crystal; symmetry; system; functional; remark; result
O8Sc3Y; Cm; under biaxial strain of -1.6% in the (010) plane; DFT (PBEsol); -; "strain energy per atom 4.338 meV per atom; average in-plane stress (tensile positive) -3.883 GPa"
La2MgY; P4mm; under biaxial strain of -1.6% in the (001) plane; MACE-MPA-0 (machine-learned potential); -; "strain energy per atom 1.132 meV per atom; average in-plane stress (tensile positive) -0.335 GPa"
CaGeO3 perovskite; Pnma; under biaxial strain of -1.5% in the (100) plane; r2SCAN meta-GGA; -; "strain energy per atom 6.025 meV per atom; average in-plane stress (tensile positive) -6.349 GPa"
GeSiTa2Ti2; P4mm; under +2.25% shear between [110] and [001]; PET-OMAD-S (machine-learned potential); -; "strain energy per atom 1.467 meV per atom; τ_shear 1.390 GPa"
CdSb2Sr2; Cmc2_1; -1% axial strain in the [001] direction; r2SCAN meta-GGA; -; "strain energy per atom 0.278 meV per atom; σ (uniaxial, tension positive) -0.258 GPa"
β-Ga2O3; C2/m; +3% equibiaxial strain in (010), other strain components zero; r2SCAN meta-GGA; -; "strain energy per atom 24.20 meV per atom; average in-plane stress (tensile positive) 11.64 GPa"
C3GeSi4; I-42m; +0.5% axial strain in the [110] direction; vdW-DF3-opt2; -; "strain energy per atom 0.285 meV per atom; σ (uniaxial, tension positive) 1.560 GPa"
AgAuIn2Zr8; C2/m; under biaxial strain of +1% in the (001) plane; DFT (PBEsol); doubtful; strain energy per atom 1.934 meV per atom